Computed values

PBEsol (partly with r²SCAN force constants) + T-matrix and Boltzmann transport run on 3C-SiC [F-43m], La on Si's site, charge -1, no free-carrier scattering (remark: the same calculation in r2SCAN missed its lab check on dopants that give free carriers; the defect's scattering is probably a little low; may not be converged in the phonon mesh; from a small supercell, whose images affect the defect strongly) finished: concentration of defects at which the phonon thermal conductivity at room temperature falls by 10% = 2.1e+18 per cm³, concentration of defects at which the phonon thermal conductivity at room temperature falls by 50% = 3.8e+19 per cm³
PBEsol (partly with r²SCAN force constants) + T-matrix and Boltzmann transport run on cubic BAs, Li in an interstitial position (Li_i), charge +1, no free-carrier scattering (remark: the same calculation in r2SCAN missed its lab check on dopants that give free carriers) finished: concentration of defects at which the phonon thermal conductivity at room temperature falls by 10% = 1.8e+18 per cm³, concentration of defects at which the phonon thermal conductivity at room temperature falls by 50% = 2.1e+19 per cm³
HSE06 (partly with r²SCAN force constants) + T-matrix and Boltzmann transport run on β-Si3N4 [P63/m], Zn on Si's site, charge -2, no free-carrier scattering, averaged over directions (remark: the same calculation in r2SCAN missed its lab check on dopants that give free carriers; the defect's scattering is probably a little low; may not be converged in the phonon mesh; this method makes the pure crystal's conductivity far too high; a defect's relative effect may be much too large) finished: concentration of defects at which the phonon thermal conductivity at room temperature falls by 10% = 3.1e+18 per cm³, concentration of defects at which the phonon thermal conductivity at room temperature falls by 50% = 4.8e+19 per cm³
r²SCAN + T-matrix and Boltzmann transport run on wurtzite AlN [P63mc, hexagonal], Mn in an interstitial position (Mn_i), charge +1, no free-carrier scattering, averaged over directions (remark: this method missed its lab check on dopants that give free carriers; the defect's scattering is probably a little low) finished: concentration of defects at which the phonon thermal conductivity at room temperature falls by 10% = 9.8e+18 per cm³, concentration of defects at which the phonon thermal conductivity at room temperature falls by 50% = 1.2e+20 per cm³